Computed values

compound & space group & theory & phonon-induced electrical resistivity parallel to the basal plane at 300 K [μΩ·cm] & c-axis ρ$_e$-ph at 300 K [μΩ·cm] & electron-phonon coupling parameter & electron mean free path (EMFP) at 300 K [nm] \\
\hline
MoRh$_5$ & P-62m & r2SCAN & 20.47 & 12.68 & 0.393 & 5.286 \\
WRuPtNi & I-4m2 & r2SCAN & 21.99 & 15.69 & 0.328 & 5.877 \\